Calculated properties

| Crystal | Symmetry | Case | lab value | Method | Remark | Result |
|---|---|---|---|---|---|---|
| LiCoOSe | R3m | at 3 GPa | - | PET-OMat-S (machine-learned potential) | - | lowest optical-branch frequency at the BZ center (negative for an imaginary mode) 187.0 1/cm |
| ordered AlAs0.5Sb0.5 | No. 160 | - | - | PET-OMat-S (machine-learned potential) | - | lowest optical-branch frequency at the BZ center (negative for an imaginary mode) 58.41 1/cm |
| silver chromium disulfide (AgCrS2) | No. 160 | - | - | PET-OMat-S (machine-learned potential) | - | lowest optical-branch frequency at the BZ center (negative for an imaginary mode) 28.40 1/cm |
| In2TeSe | R3m | - | - | PBE+D3(BJ) | - | lowest optical-branch frequency at the BZ center (negative for an imaginary mode) 35.78 1/cm |
| magnesium cadmium zinc selenide (MgCd2ZnSe4) | No. 38 | - | - | PET-OMAD-S+D3(BJ) (machine-learned potential) | - | lowest optical-branch frequency at the BZ center (negative for an imaginary mode) 30.33 1/cm |
| ordered CdS0.5Se0.5 | No. 156 | - | - | DFT (PBEsol) | - | lowest optical-branch frequency at the BZ center (negative for an imaginary mode) 36.99 1/cm |
| As2 Ga1 P1 Sb2 | No. 44 | - | - | PET-OMat-S (machine-learned potential) | - | lowest optical-branch frequency at the BZ center (negative for an imaginary mode) -33.65 1/cm |
| ordered Hf0.5Ti0.5O2 | No. 119 | +2% biaxial strain in the (001) plane | - | DFT (PBEsol) | doubtful | lowest optical-branch frequency at the BZ center (negative for an imaginary mode) -185.2 1/cm |
| yttrium scandium nitride (YSc2N3) | No. 139 | +0.8% biaxial strain in the (001) plane | - | DFT (r2SCAN) | - | lowest optical-branch frequency at the BZ center (negative for an imaginary mode) 153.1 1/cm |
| gray selenium (Se) | - | - | - | MACE-MPA-0+D3(BJ) (machine-learned potential) | doubtful: it relaxed to a cell whose proportions differ from the given one's by over 8% | lowest optical-branch frequency at the BZ center (negative for an imaginary mode) 84.13 1/cm |
| tausonite (strontium titanate) | - | +3% biaxial strain in the (001) plane | unstrained SrTiO3 (perovskite, Pm-3m): electronic permittivity 5.2 | DFT (PBEsol) | - | lowest optical-branch frequency at the BZ center (negative for an imaginary mode) -228.3 1/cm; mean electronic dielectric constant ε∞ 6.438 |
| PtPdNi2Ge4 | Pm | - | - | PET-OMat-S (machine-learned potential) | - | lowest optical-branch frequency at the BZ center (negative for an imaginary mode) 77.57 1/cm |